calcium iron titanium oxide CaFe3Ti4O12 (R3, no. 146) by r²SCAN+U (remark: the magnetic order is undecided) => magnetic moment 0.6 Bohr magnetons per atom
HfZrOsPdSb2 (R3m) by PBEsol => magnetic moment 0.0 Bohr magnetons per atom
V2BaSi4O12 (C2/m, no. 12) by r²SCAN+U (remark: the magnetic order is undecided) => magnetic moment 0.0 Bohr magnetons per atom
hafnium nickel oxide Hf3NiO (Cmcm, no. 63) by r2SCAN => magnetic moment 0.0 Bohr magnetons per atom
BaCu6O4 (Pnna) by r²SCAN+U => magnetic moment 0.0 Bohr magnetons per atom
CoSeO4·H2O (C2/c, no. 15) by r²SCAN+U => magnetic moment 0.0 Bohr magnetons per atom
Cr4SiB4 (Immm, no. 71) by r2SCAN => magnetic moment 0.0 Bohr magnetons per atom
FeCoSi4 (Cmce) by r2SCAN => magnetic moment 0.2 Bohr magnetons per atom
Ba3Bi4O12 (Pmm2) by r2SCAN => magnetic moment 0.0 Bohr magnetons per atom
WOF2 (I4/m, no. 87) by r²SCAN+U => magnetic moment 0.0 Bohr magnetons per atom
PrRbSiSe4 (P2_1, no. 4) by r²SCAN+rVV10 (remark: 4f moments left out) => magnetic moment 0.0 Bohr magnetons per atom
beryllium vanadium nitride Be2VN3 (Cmc2_1, no. 36) by r²SCANh => magnetic moment 0.0 Bohr magnetons per atom